Relaxed structures from a DFT study of the gas-phase abstraction TiI4 + GeH3 → TiI3 + GeH3I

They can include metastable forms and fragments. Learned potentials proposed many of the starting structures.

The products' complex (1 Ge, 3 H, 4 I and 1 Ti atoms, doublet), relaxed in ωB97X-D3(BJ):
9
pbc="F F F"
Ti 0.593 -1.352 -1.226
I 1.359 -0.241 1.148
I -1.915 -1.669 -0.754
I 1.952 -3.513 -1.048
I 1.233 0.456 -2.899
Ge -0.592 1.384 1.182
H -0.84 1.735 -0.278
H -0.06 2.559 2.005
H -1.73 0.642 1.87

The reactants' complex (1 Ge, 3 H, 4 I and 1 Ti atoms, doublet), relaxed in ωB97X-D3(BJ):
9
pbc="F F F"
Ti 1.128 -0.708 1.274
I 0.68 -1.815 -0.913
I 2.521 1.325 0.921
I 2.351 -2.29 2.755
I -1.033 -0.085 2.343
Ge -1.636 1.165 -1.655
H -2.425 0.052 -0.944
H -1.098 0.677 -3.013
H -0.488 1.679 -0.768
